DFT results

2×1-reconstructed Si(100) slab with both atoms of every dimer singly H-terminated, Si atom (in C4H13N2Si; bonded to H and 2 N, and to Si of the surface) of the adsorbed product of the step Si-H* + SiH(NMe2)3 → Si-SiH(NMe2)2* + HNMe2, surface coverage 0.85 nm⁻²
functional: PBEsol ΔSCF on r2SCAN+rVV10 geometries
remark: its lab check passed, but had no case like this; the product may have lower forms
Si 2p3/2 binding energy (referenced to the vacuum level of the adsorbate-free surface, calibrated to one measured line): 104.94 eV
binding energy offset of the silicon 2p3/2 photoemission peak from the substrate's own peak: 0.95 eV

dried amorphous SiO2, with strained, exposed Si and 1.4 free OH per nm², surface Si atom (bonded to 4 O and H; 1.5 Å below the adsorbate-free surface's top heavy atom) beside intact adsorbed SiHMe3, coverage 0.69 per nm²
functional: r2SCAN ΔSCF on r2SCAN+rVV10 geometries
remark: its lab check passed, but had no case like this; one small patch, and a learned potential made the glass; the surface is metastable, as it has a lower form; at best metastable, as a reacted form is lower
Si 2p3/2 binding energy (referenced to the vacuum level of the adsorbate-free surface, calibrated to one measured line): 109.29 eV
binding energy offset of the silicon 2p3/2 photoemission peak from the substrate's own peak: 0.47 eV
initial-state part of BE(Si 2p3/2) − BE(substrate Si 2p3/2): 0.90 eV
Si 2p3/2 core-level shift from the substrate line (final-state part only): -0.43 eV